crystal & space group & system & functional & remark & relaxation volume in charge state 0 [Å3] & lower bound over defect orientations of the formation energy change per unit tensile biaxial strain in the (001) plane, defect charge 0 [meV/%] & maximum dE_f/dε over defect orientations for biaxial tensile strain in the (001) plane, charge state 0 [meV/%] & dE_f/dε for uniaxial stress ∥ [110] (ε > 0 in tension, q = 0, min. over orientations) [meV/%] & strain sensitivity of the defect formation energy under [110] uniaxial tensile stress, signed maximum over orientations (q = 0) [meV/%] \\
\hline
bixbyite diindium trioxide & Ia-3 & complex of Mo incorporated on the In sublattice and the In vacancy, in its lowest form at each charge & DD-r2SCAN & not checked against measurements & -0.2 & -41 & 27 & -24 & 34 \\